Q: What does rev-vdW-DF2 give for the surface reaction Al(CH₃)₃Cl* + ZrCl₃* → Al(CH₃)₂Cl* + Zr(CH₃)Cl₃* on Al-terminated D0_23-ZrAl₃(110) (remark: this method puts whole depositions too far uphill)?
A: The ΔE of reaction with adsorbates at infinite separation is -1.18 eV.

Q: What does rev-vdW-DF2 give for H₂O(ads) → OH(ads) + H(ads) on Ru(0001) at a PF₃ precoverage of 2.9 nm⁻² (1.02 nm² surface supercell) (remark: not checked against measurements)?
A: The ΔE of reaction with adsorbates at infinite separation is -0.37 eV.

Task: estimate the RPBE//rev-vdW-DF2 result for the elementary step SiI₂OH* → SiI₂* + OH* over Mo/Si-terminated MoSi₂(110) (tetragonal phase) (remark: not checked against measurements).
Answer: ΔE of reaction with adsorbates at infinite separation 0.73 eV

Q: What does rev-vdW-DF2 give for iodine-assisted abstraction Si₂H₆* + I* → SiH₃SiH₂* + HI* on Mo(321) precovered with 5.4 I per nm² (1.11 nm² surface supercell) (remark: not checked against measurements; the layer rearranges into a higher form than its reference, and a lower one may exist; an adsorbed state may be short-lived; it may split as it lands; an adsorbate has partly split)?
A: The ΔE of reaction with adsorbates at infinite separation is 0.37 eV.